Computed values

* altaite (PbTe), (0 0 1)-oriented surface, 12.9 Å film: HSE06@PBE ionisation energy 4.8 eV [lab value: PbTe (Fm-3m): ionisation energy 5 eV (photoemission threshold)]
* SnS$_2$, two-dimensional crystal: HSE06@PBE ionisation energy 7.3 eV
* InAlN2 (I-42d), (110) surface, 5.0 Å film: GGA-PBEsol ionisation energy 5.1 eV
* LaOF (F-43m), (110) surface, 8.2 Å film: LDA ionisation energy 5.2 eV
* rutile SnO$_2$ (0 0 1) surface (P4$_2$/mnm), 6.5 Å film: HSEsol ionisation energy 8.3 eV [lab value: SnO2 (P42/mnm): ionisation energy 7.9 eV]
* TiBrCl (1 0 0) surface (P4/nmm), 4.6 Å film: GGA-PBEsol ionisation energy 3.6 eV
* 1T-SnSe$_2$, two-dimensional crystal, 2 layers: HSE06@PBE ionisation energy 6.4 eV
* Li$_4$PCl (11$\bar{2}$0) surface (R$\bar{3}$m), 6.3 Å film: PBE0@PBE ionisation energy 4.8 eV
* BN (Fmm2), two-dimensional crystal, 2 layers: optB88-vdW ionisation energy 6.0 eV
* WSSe (R3m), two-dimensional crystal, 4 layers: PBE+D3(BJ) (remark: doubtful) ionisation energy 3.3 eV
* Pt$_3$SeS$_5$ (R3), two-dimensional crystal, 2 layers: HSE06 (remark: doubtful) ionisation energy 6.1 eV
* Ge2Sb2Te5 (Cm), (010) surface, 12.0 Å film: HSE06 ionisation energy 4.8 eV
* Ga$_2$TeSe (P3m1), two-dimensional crystal, 1 layer: LDA (remark: doubtful) ionisation energy 5.3 eV
* Hf$_2$S$_3$Se (Cm), two-dimensional crystal, 2 layers: LDA (remark: doubtful) ionisation energy 6.1 eV
* chalcopyrite CuGaSe2 (I-42d), (110) surface, 17.7 Å film: GGA-PBEsol ionisation energy 5.0 eV
* Ag$_3$PS$_4$ (1 0 0) surface (Pmn2$_1$), 3.8 Å film: GGA-PBEsol ionisation energy 5.3 eV
* In5P3Sb2 (R3m), (11-20) surface, 6.5 Å film: r²SCAN+D4 ionisation energy 5.1 eV
* InAlPAs (11$\bar{2}$0) surface (R3m), 4.1 Å film: HSE06@PBE ionisation energy 6.0 eV
* orthorhombic CaCl$_2$ (0 1 0) surface (Pnnm), 9.7 Å film: r²SCAN+D3(BJ) ionisation energy 8.1 eV
* HfO$_2$, (001) surface slab, about 8 Å thick, with Zr for the outermost Hf: GGA-PBE ionisation energy 5.1 eV
* InAlS2, sheet: GGA-PBEsol (remark: doubtful) ionisation energy 6.7 eV
* polar orthorhombic ZrO$_2$ (1 0 0) surface, 5.3 Å film: GGA-PBEsol (remark: doubtful: the cells may differ in a second way, such as a distortion that only some of them made, so their differences needn't come from the stated change) ionisation energy 7.4 eV
* VOCl (Pmmn), two-dimensional crystal, 1 layer: LDA+U ionisation energy 6.9 eV
* Al$_6$P$_3$Sb$_2$As (1 0 0) surface (C2), 6.1 Å film: GGA-PBE ionisation energy 5.3 eV